Simulation summary

| crystal | system | method | remark | θ_vdW | D_max of the openings in the layer [angstrom] | mean molecular height above the surface, measured to the topmost atom [angstrom] |
|---|---|---|---|---|---|---|
| α-cristobalite SiO2(101) with 4.9 Cl per nm² | inhibitor layer of aniline (bound by aniline + Cl* → C6H6N* + HCl), 1.63 nm² cell, 0.6 molecules per nm² | r²SCAN+rVV10 | this layer may not form | 0.16 | 10.8 | 3.9 |
| bare ruthenium(0001) | inhibitor layer of methanesulfonic acid (bound by MeSO3H → CH3SO3* + ½ H2), 1.57 nm² supercell, coverage of 0.6 molecules/nm² | r²SCAN+rVV10 | - | 0.13 | 11.0 | 4.7 |